Relaxed structures from a DFT study of vanadium (V, which isn't a vacancy) on Al's site in ScAl7N8 (Cm)

They can include metastable forms and reference structures, such as a clean host or a free molecule. Learned potentials proposed many of the starting structures, and made any amorphous part.

A periodic cell (Al27N32Sc4V, charge -4, net moment 4 μB), relaxed in HSE06 with forces of up to 0.16 eV/Å left:
64
Lattice="-5.0116 6.3218 5.4805 5.0116 6.3218 -5.4805 -5.0257 6.3218 -5.484" pbc="T T T"
Al -0.056 11.017 -8.182
N -0.644 9.43 -7.4
Al -2.513 9.452 -7.302
Al -2.43 12.641 -7.293
N -0.537 12.654 -7.294
Sc 0.033 9.316 -5.488
Al -4.989 9.482 -5.467
N -3.067 9.461 -5.469
N 2.126 9.498 -5.485
Sc -4.981 12.618 -5.469
N -2.916 12.649 -5.461
N -3.156 15.774 -5.5
V 0.336 6.228 -5.313
Al -2.427 11.035 -4.577
N -0.548 11.103 -4.569
Al -2.431 14.262 -4.574
Al -2.564 7.83 -4.542
Al 2.599 7.937 -4.542
N -5.577 10.963 -4.498
N -5.574 14.266 -4.499
N -5.618 17.251 -4.46
N -0.754 7.875 -4.404
N -5.546 8.041 -4.439
Al 0.079 4.83 -2.885
Al 0.031 7.825 -2.772
N -3.045 11.025 -2.771
Al 0.047 11.046 -2.798
N -3.052 14.249 -2.767
N -3.187 4.716 -2.657
Al -4.998 7.946 -2.683
N -3.116 7.881 -2.7
N 1.964 7.892 -2.713
Al -4.985 11.06 -2.693
Al -4.986 14.194 -2.715
N 2.016 4.737 -2.609
N -0.568 12.63 -2.079
N -5.638 12.633 -1.99
N -0.624 6.305 -1.885
Al -2.404 9.441 -1.86
N -5.649 9.499 -1.89
N -0.502 9.476 -1.859
Al -2.453 12.643 -1.916
Al -2.41 3.17 -1.843
N -0.5 3.157 -1.832
Al -2.511 6.294 -1.839
Al -7.528 9.486 -1.817
Al -7.485 12.633 -1.81
N -2.787 9.359 -0.058
N -2.519 12.708 -0.072
Al -4.979 6.331 0.025
N -3.027 6.286 0.027
Al -0.065 9.46 0.018
N -8.173 12.645 -0.04
Sc -0.282 12.638 -0.032
Sc -4.913 9.723 0.05
Al -2.431 4.716 0.949
N -5.559 7.869 0.92
Al -2.423 7.868 0.939
Al -2.608 11.041 0.905
Al -7.715 11.076 0.937
N -5.956 11.071 1.085
N -3.075 4.725 2.739
Al -4.97 7.908 2.688
N -3.078 7.891 2.734

A periodic cell (Al27N32Sc4V, charge -3, net moment 5 μB), relaxed in HSE06:
64
Lattice="-5.0116 6.3218 5.4805 5.0116 6.3218 -5.4805 -5.0257 6.3218 -5.484" pbc="T T T"
Al 0.003 11.029 -8.181
N -0.664 9.474 -7.409
Al -2.534 9.471 -7.319
Al -2.456 12.642 -7.316
N -0.552 12.642 -7.303
Al -2.534 15.813 -7.319
Sc 0.024 9.325 -5.493
Al -5.005 9.488 -5.455
N -3.081 9.488 -5.484
N 2.117 9.501 -5.476
N -2.938 12.642 -5.483
Al -5.005 15.796 -5.455
N -3.081 15.796 -5.484
V 0.315 6.32 -5.406
Sc -5.006 12.642 -5.433
Al -2.439 11.045 -4.568
N -0.562 11.108 -4.558
Al -2.439 14.239 -4.568
Al -2.567 7.864 -4.535
Al 2.578 7.925 -4.538
N -5.558 8.033 -4.453
N -5.592 10.967 -4.497
N -5.592 14.317 -4.497
N -5.558 17.251 -4.453
N -0.763 7.894 -4.384
Al 0.01 4.793 -2.752
Al 0.01 7.848 -2.752
N -3.058 11.034 -2.762
Al 0.022 11.056 -2.786
N -3.058 14.25 -2.762
N -3.123 4.733 -2.675
N 1.94 4.746 -2.713
Al -5.008 7.934 -2.7
N -3.123 7.907 -2.675
N 1.94 7.894 -2.713
Al -5 11.069 -2.696
Al -5 14.215 -2.696
N -0.59 12.642 -2.052
N -5.679 12.642 -2.03
N -0.631 6.32 -1.861
N -5.675 9.488 -1.929
Al -2.483 12.642 -1.883
Al -2.428 3.163 -1.826
N -0.521 3.152 -1.814
Al -2.516 6.32 -1.817
Al -2.428 9.477 -1.826
N -0.521 9.488 -1.814
Al -7.508 12.642 -1.823
Al -4.991 6.32 0.025
N -3.036 6.32 0.037
N -2.894 9.461 0.004
Sc -4.988 9.637 -0.013
N -8.12 12.642 -0.017
N -2.54 12.642 -0.012
Sc -0.225 12.642 -0.028
N -5.574 7.854 0.923
Al -2.434 11.037 0.942
Al -7.579 11.098 0.946
Al -2.446 4.728 0.954
Al -2.446 7.912 0.954
N -5.775 11.068 1.097
N -3.102 4.731 2.739
Al -4.989 7.907 2.695
N -3.102 7.909 2.739

A periodic cell (Al27N32Sc4V, charge +2), relaxed in DD-RSH-CAM with forces of up to 0.13 eV/Å left:
64
Lattice="-5.0116 6.3218 5.4805 5.0116 6.3218 -5.4805 -5.0257 6.3218 -5.484" pbc="T T T"
Al 0.016 11.056 -8.223
N -0.629 9.498 -7.408
Al -2.518 9.473 -7.322
Al -2.435 12.642 -7.302
N -0.524 12.642 -7.305
N -2.953 6.32 -5.48
V 0.026 6.321 -5.464
N 1.851 6.32 -5.456
Al -4.998 9.483 -5.457
N -3.023 9.471 -5.462
Sc -0.01 9.496 -5.492
N 2.047 9.491 -5.486
N -2.964 12.642 -5.486
Al -4.998 15.8 -5.457
N -3.024 15.814 -5.461
N -0.551 7.716 -4.534
Al -2.525 7.882 -4.541
N -5.62 7.98 -4.511
Al 2.549 7.972 -4.51
N -5.605 10.974 -4.489
Al -2.467 11.081 -4.546
N -0.582 11.144 -4.496
Al -2.466 14.203 -4.546
N -5.605 14.31 -4.489
N -5.62 17.304 -4.511
Al -4.973 10.987 -2.751
Al -4.973 14.297 -2.75
N -3.075 4.728 -2.74
N 1.938 4.748 -2.722
Al 0.051 4.767 -2.686
Al -4.995 7.907 -2.743
N -3.074 7.913 -2.74
Al 0.051 7.873 -2.686
N 1.938 7.892 -2.722
N -3.084 11.045 -2.731
Al 0.023 11.084 -2.735
N -3.084 14.24 -2.731
N -0.627 6.32 -1.942
N -5.642 9.464 -1.927
Al -2.521 12.642 -1.902
N -0.65 12.642 -1.919
Al -2.438 3.164 -1.831
N -0.522 3.167 -1.836
Al -2.517 6.32 -1.844
Al -7.53 9.489 -1.841
Al -2.439 9.476 -1.831
N -0.522 9.474 -1.836
Al -7.5 12.642 -1.825
N -5.525 12.642 -1.751
Al -4.981 6.32 0.03
N -3.026 6.32 0.011
Sc -0.005 6.32 0.003
Sc -5.023 9.466 -0.011
N -2.966 9.472 -0.006
Sc -10.027 12.642 -0.01
Al -2.465 4.736 0.946
Al -2.465 7.904 0.945
Al -7.536 11.079 0.94
N -5.562 11.248 0.946
N -5.594 7.818 0.985
Al -2.462 10.99 0.971
Al -4.988 7.878 2.746
N -3.069 4.762 2.763
N -3.069 7.878 2.763

A periodic cell (Al27N32Sc4V, charge +1, net moment 1 μB), relaxed in DD-RSH-CAM:
64
Lattice="-5.0116 6.3218 5.4805 5.0116 6.3218 -5.4805 -5.0257 6.3218 -5.484" pbc="T T T"
Al 0.013 11.053 -8.216
N -0.632 9.49 -7.406
Al -2.52 9.48 -7.323
Al -2.444 12.645 -7.302
N -0.532 12.645 -7.302
V -0.026 6.323 -5.472
N 1.924 6.323 -5.468
Al -5 9.48 -5.455
N -3.036 9.481 -5.463
Sc -0.015 9.491 -5.479
N 2.046 9.485 -5.481
N -2.967 12.645 -5.483
Al -5 15.81 -5.454
N -3.036 15.808 -5.463
N -0.592 7.779 -4.479
Al -2.503 7.896 -4.53
Al 2.545 7.934 -4.53
N -5.611 7.979 -4.504
N -5.609 10.969 -4.498
Al -2.469 11.084 -4.543
N -0.585 11.15 -4.494
Al -2.469 14.206 -4.542
N -5.608 14.32 -4.498
N -5.611 17.311 -4.504
Al -4.98 11.009 -2.754
Al -4.98 14.28 -2.754
N -3.085 4.73 -2.727
Al 0.042 4.763 -2.697
N 1.94 4.753 -2.722
Al -4.999 7.915 -2.736
N -3.085 7.916 -2.727
Al 0.041 7.882 -2.697
N 1.94 7.893 -2.721
N -3.08 11.047 -2.731
Al 0.023 11.087 -2.733
N -3.081 14.243 -2.73
N -0.628 6.323 -1.927
N -5.643 9.477 -1.925
Al -2.518 12.645 -1.866
N -0.636 12.645 -1.92
Al -2.442 3.164 -1.825
N -0.526 3.161 -1.824
Al -2.518 6.323 -1.839
Al -7.531 9.488 -1.842
Al -2.442 9.481 -1.825
N -0.525 9.484 -1.824
Al -7.478 12.644 -1.844
N -5.529 12.645 -1.838
Al -4.986 6.323 0.03
N -3.031 6.323 0.017
Sc -0.008 6.322 0.008
Sc -5.027 9.477 0.001
N -2.966 9.482 -0.001
Sc -10.011 12.645 -0.007
N -7.935 12.645 -0.007
Al -2.466 4.729 0.943
Al -2.466 7.917 0.943
Al -2.466 11.033 0.949
Al -7.515 11.071 0.95
N -5.597 7.817 0.986
N -5.603 11.189 1.001
Al -4.989 7.881 2.748
N -3.074 4.758 2.758
N -3.074 7.887 2.758

A periodic cell (Al27N32Sc4V, net moment 2 μB), relaxed in DD-RSH-CAM with forces of up to 0.19 eV/Å left:
64
Lattice="-5.0116 6.3218 5.4805 5.0116 6.3218 -5.4805 -5.0257 6.3218 -5.484" pbc="T T T"
Al 0.011 11.042 -8.209
N -0.635 9.474 -7.414
Al -2.521 9.48 -7.328
Al -2.449 12.642 -7.306
N -0.535 12.642 -7.299
Al -2.522 15.804 -7.329
V -0.059 6.32 -5.459
N 2.021 6.32 -5.467
Al -4.997 9.473 -5.456
N -3.044 9.486 -5.47
Sc -0.006 9.501 -5.481
N 2.059 9.473 -5.48
N -2.969 12.642 -5.484
Al -4.997 15.811 -5.457
N -3.044 15.799 -5.47
Al -2.484 7.911 -4.519
Al 2.563 7.906 -4.539
N -5.586 7.979 -4.495
N -5.609 10.96 -4.517
Al -2.471 11.081 -4.539
N -0.59 11.158 -4.499
Al -2.472 14.203 -4.54
N -5.609 14.324 -4.518
N -5.586 17.304 -4.495
N -0.613 7.883 -4.449
Al -4.994 11.033 -2.765
Al -4.994 14.251 -2.766
N -3.094 4.724 -2.712
Al 0.029 4.744 -2.712
N 1.938 4.754 -2.724
Al -5.001 7.921 -2.728
N -3.094 7.916 -2.713
Al 0.029 7.896 -2.712
N 1.937 7.886 -2.724
N -3.083 11.048 -2.728
Al 0.019 11.082 -2.739
N -3.083 14.236 -2.728
N -0.621 6.32 -1.928
N -5.648 9.488 -1.933
Al -7.463 12.642 -1.868
N -5.567 12.642 -1.929
N -0.613 12.642 -1.93
N -0.524 3.147 -1.811
Al -2.437 3.154 -1.824
Al -2.511 6.32 -1.843
Al -2.438 9.486 -1.824
N -0.525 9.494 -1.812
Al -2.502 12.642 -1.838
Al -4.985 6.321 0.03
N -3.028 6.32 0.017
Sc -0.009 6.321 0.006
Sc -5.017 9.461 0
N -2.953 9.49 0.001
Sc -10.014 12.642 -0.009
N -7.907 12.642 -0.007
Al -2.462 4.717 0.941
Al -2.463 7.923 0.94
Al -2.449 11.056 0.942
N -5.603 7.805 0.982
Al -7.495 11.052 0.962
N -5.625 11.079 1.032
N -3.086 4.746 2.749
Al -4.992 7.881 2.741
N -3.086 7.895 2.748

A periodic cell (Al27N32Sc4V, charge -1, net moment 3 μB), relaxed in DD-RSH-CAM with forces of up to 0.13 eV/Å left:
64
Lattice="-5.0116 6.3218 5.4805 5.0116 6.3218 -5.4805 -5.0257 6.3218 -5.484" pbc="T T T"
Al 0.007 11.04 -8.198
N -0.645 9.473 -7.418
Al -2.524 9.481 -7.33
Al -2.453 12.642 -7.305
N -0.54 12.644 -7.298
Al -2.525 15.803 -7.333
N 2.143 6.322 -5.462
Al -4.992 9.465 -5.452
N -3.049 9.487 -5.474
Sc -0.003 9.48 -5.482
N 2.067 9.473 -5.475
Sc -5.033 12.644 -5.461
N -2.966 12.643 -5.481
Al -4.996 15.814 -5.458
N -3.055 15.797 -5.479
Al -2.483 7.913 -4.514
Al 2.573 7.901 -4.542
N -5.57 7.982 -4.484
N -5.603 10.948 -4.53
Al -2.464 11.076 -4.543
N -0.586 11.16 -4.511
Al -2.458 14.213 -4.547
N -5.606 14.337 -4.528
N -5.568 17.298 -4.483
N -0.639 7.951 -4.407
Al -4.999 11.044 -2.76
Al 0.017 11.081 -2.751
Al -5.001 14.244 -2.766
N -3.106 4.724 -2.69
Al 0.02 4.731 -2.697
N 1.934 4.756 -2.722
Al -5 7.924 -2.721
N -3.097 7.915 -2.697
Al 0.024 7.906 -2.707
N 1.936 7.883 -2.724
N -3.077 11.048 -2.735
N -3.079 14.238 -2.739
N -5.606 12.645 -2.051
N -0.604 12.645 -1.955
N -0.616 6.322 -1.911
N -5.66 9.487 -1.945
Al -7.46 12.644 -1.883
Al -2.439 3.148 -1.818
N -0.529 3.134 -1.792
Al -2.505 6.319 -1.834
Al -2.434 9.493 -1.821
N -0.525 9.507 -1.803
Al -2.502 12.643 -1.83
Al -4.985 6.326 0.027
N -3.027 6.322 0.023
Sc -5.01 9.506 -0.009
N -2.937 9.492 0.002
N -7.917 12.638 -0.009
V -5.087 12.603 0.019
Sc -0.006 12.642 -0.011
Al -2.454 4.714 0.942
Al -2.457 7.929 0.941
Al -2.437 11.064 0.937
N -5.592 7.816 0.963
Al -7.509 11.041 0.975
N -5.675 10.989 1.102
N -3.095 4.739 2.741
Al -4.997 7.889 2.726
N -3.097 7.905 2.741

A periodic cell (Al27N32Sc4V, charge -2, net moment 4 μB), relaxed in DD-RSH-CAM:
64
Lattice="-5.0116 6.3218 5.4805 5.0116 6.3218 -5.4805 -5.0257 6.3218 -5.484" pbc="T T T"
Al 0.012 11.039 -8.188
N -0.666 9.49 -7.424
Al -2.534 9.48 -7.329
Al -2.459 12.642 -7.308
N -0.549 12.642 -7.301
Al -2.533 15.804 -7.328
N 2.32 6.32 -5.468
Sc 0 9.363 -5.495
N -3.055 9.482 -5.477
N 2.084 9.475 -5.472
N -2.95 12.642 -5.48
N -3.056 15.802 -5.477
Al -4.988 9.473 -5.448
Sc -5.018 12.642 -5.423
Al -4.988 15.811 -5.448
Al -2.443 11.058 -4.558
Al -2.443 14.226 -4.558
Al -2.513 7.879 -4.514
Al 2.592 7.917 -4.535
N -5.558 8.006 -4.466
N -5.601 10.944 -4.512
N -0.569 11.12 -4.542
N -5.601 14.339 -4.512
N -5.558 17.278 -4.466
N -0.695 7.895 -4.359
N -3.063 11.042 -2.752
Al 0.02 11.064 -2.777
N -3.063 14.242 -2.753
N -3.108 4.73 -2.677
Al 0.004 4.758 -2.7
N 1.928 4.758 -2.724
Al -5 7.923 -2.707
N -3.108 7.911 -2.676
Al 0.004 7.882 -2.7
N 1.928 7.883 -2.724
Al -5.001 11.042 -2.724
Al -5.001 14.243 -2.723
N -5.659 12.642 -2.09
N -0.592 12.642 -2.012
N -0.622 6.32 -1.86
N -5.677 9.473 -1.943
Al -7.502 12.642 -1.866
Al -2.481 12.642 -1.86
N -0.526 3.135 -1.796
Al -2.435 3.151 -1.816
Al -2.508 6.32 -1.813
Al -2.434 9.49 -1.816
N -0.525 9.505 -1.796
V -4.929 12.643 -0.1
Al -4.99 6.32 0.028
N -3.032 6.32 0.037
N -2.928 9.488 0.008
Sc -5.012 9.599 -0.013
N -8.025 12.642 -0.019
Sc -0.12 12.642 -0.024
Al -2.454 4.712 0.945
N -5.58 7.842 0.938
Al -2.454 7.928 0.945
Al -2.42 11.044 0.946
Al -7.525 11.084 0.967
N -5.706 11.068 1.121
N -3.103 4.729 2.735
Al -4.992 7.898 2.704
N -3.103 7.911 2.735

A periodic cell (Al27N32Sc4V, charge -3, net moment 5 μB), relaxed in DD-RSH-CAM with forces of up to 0.18 eV/Å left:
64
Lattice="-5.0116 6.3218 5.4805 5.0116 6.3218 -5.4805 -5.0257 6.3218 -5.484" pbc="T T T"
Al 0.018 11.032 -8.186
N -0.682 9.496 -7.426
Al -2.544 9.477 -7.328
Al -2.457 12.642 -7.317
N -0.546 12.642 -7.308
Al -2.544 15.807 -7.328
Sc 0.022 9.335 -5.512
N -3.062 9.483 -5.486
N 2.111 9.49 -5.464
N -2.942 12.642 -5.49
N -3.062 15.801 -5.486
N 2.453 6.32 -5.409
Al -4.986 9.488 -5.444
Sc -5.011 12.642 -5.414
Al -4.986 15.796 -5.444
Al -2.433 11.051 -4.572
N -0.561 11.117 -4.561
Al -2.433 14.233 -4.572
Al -2.525 7.865 -4.531
Al 2.61 7.936 -4.518
N -5.541 8.032 -4.455
N -5.588 10.953 -4.495
N -5.588 14.331 -4.495
N -5.541 17.252 -4.455
N -0.714 7.895 -4.373
N -3.042 11.029 -2.776
Al -0.004 11.061 -2.783
N -3.042 14.255 -2.776
N -3.106 4.733 -2.672
Al -0.003 4.766 -2.723
N 1.922 4.756 -2.722
Al -4.994 7.93 -2.705
N -3.106 7.908 -2.672
Al -0.003 7.874 -2.723
N 1.922 7.884 -2.722
Al -4.995 11.064 -2.675
Al -4.995 14.22 -2.675
N -5.769 12.642 -2.132
N -0.615 12.642 -2.024
N -0.619 6.32 -1.858
N -5.693 9.466 -1.945
N -0.527 3.146 -1.796
Al -2.431 3.152 -1.817
Al -2.504 6.32 -1.811
Al -2.431 9.489 -1.817
N -0.527 9.494 -1.796
Al -7.557 12.642 -1.848
Al -2.527 12.642 -1.835
V -4.789 12.642 -0.127
Al -4.983 6.32 0.025
N -3.022 6.32 0.04
N -2.901 9.472 0.016
Sc -4.99 9.628 -0.032
N -8.094 12.642 -0.01
Sc -0.195 12.642 -0.015
N -5.573 7.846 0.92
Al -7.536 11.097 0.95
Al -2.442 4.721 0.965
Al -2.442 7.92 0.965
Al -2.402 11.026 0.962
N -5.726 11.067 1.107
N -3.134 4.719 2.736
Al -5.015 7.901 2.697
N -3.134 7.922 2.736

A periodic cell (Al27N32Sc4V, charge -4, net moment 4 μB), relaxed in DD-RSH-CAM with forces of up to 0.14 eV/Å left:
64
Lattice="-5.0116 6.3218 5.4805 5.0116 6.3218 -5.4805 -5.0257 6.3218 -5.484" pbc="T T T"
Al -0.074 11.021 -8.182
N -0.638 9.421 -7.403
Al -2.506 9.45 -7.293
Al -2.416 12.65 -7.276
N -0.528 12.668 -7.284
Al -2.524 15.802 -7.297
N 2.477 6.43 -5.551
Sc 0.027 9.374 -5.491
Al -4.968 9.483 -5.463
N -3.046 9.464 -5.457
N 2.108 9.485 -5.477
Sc -4.989 12.614 -5.486
N -2.925 12.655 -5.454
N -3.185 15.754 -5.509
Al -2.431 11.05 -4.568
N -0.552 11.117 -4.566
Al -2.438 14.262 -4.567
Al -2.524 7.83 -4.548
Al 2.632 7.95 -4.525
N -5.574 10.959 -4.493
N -5.584 14.264 -4.511
N -5.611 17.257 -4.47
N -0.701 7.891 -4.432
N -5.534 8.049 -4.433
Al 0.114 4.846 -2.939
Al 0.034 7.826 -2.78
N -3.045 11.032 -2.767
Al 0.047 11.051 -2.793
N -3.06 14.254 -2.761
Al -4.979 7.948 -2.685
N -3.096 7.879 -2.713
N 1.964 7.889 -2.721
Al -4.985 11.059 -2.678
Al -4.992 14.204 -2.745
N -3.21 4.717 -2.648
N 2.066 4.744 -2.563
N -0.57 12.626 -2.072
N -5.633 12.651 -1.997
N -0.623 6.307 -1.907
Al -2.41 9.444 -1.855
N -5.658 9.49 -1.897
N -0.511 9.479 -1.869
Al -2.45 12.651 -1.914
N -0.496 3.142 -1.813
Al -2.403 3.179 -1.847
Al -2.509 6.287 -1.847
Al -7.484 12.635 -1.812
N -2.796 9.366 -0.059
Al -4.97 6.339 0.027
N -3.019 6.285 0.028
Al -0.081 9.455 0.005
N -8.159 12.649 -0.037
Sc -0.268 12.649 -0.03
Sc -4.933 9.69 0.053
V -4.732 12.45 0.129
N -5.566 7.853 0.932
Al -2.429 7.877 0.934
Al -7.757 11.053 0.939
Al -2.621 11.053 0.93
Al -2.425 4.713 0.95
N -6.021 10.987 1.112
N -3.073 4.724 2.737
Al -4.968 7.907 2.697
N -3.076 7.893 2.735
